Within TPSS, 3C-SiC (F-43m) (-2% uniaxial strain along [001]) (remark: doubtful: the result may have an error that comes from the set-up or the analysis) is found to have an effective mass of electrons of 0.30 mₑ. As measured, unstrained SiC (zincblende, F-43m) has an electron mass of 0.31 m_e.

Within PBEsol, CsCl-type LaCd (Pm-3m) (at 3 GPa) is found to have a bulk modulus B0 of 63 GPa.

rock-salt NaCl (Fm-3m) was studied in PBE, where its G_VRH equals 14.27 GPa, its Hill Young's modulus EH equals 35.67 GPa, its elastic stiffness constant C11 equals 48.05 GPa, its elastic stiffness constant C12 equals 11.64 GPa, its elastic stiffness constant C44 equals 12.11 GPa and its Poisson's ratio (Hill) equals 0.250. As measured, NaCl (Fm-3m) has a shear modulus of 14.7 GPa (polycrystal, 98% dense), a Young's modulus of 40 GPa (polycrystal, hot forged), a C11 of 49.1 GPa (293 K), a C12 of 12.7 GPa (single crystal, 298 K, adiabatic), a C44 of 12.7 GPa (295 K) and a Poisson's ratio of 0.25 (298 K).

Within PET-OMAD-S (machine-learned potential), cubic NaGe3 (Pm-3m, no. 221) is found to have a volume per atom of 18.7 Å^3/atom.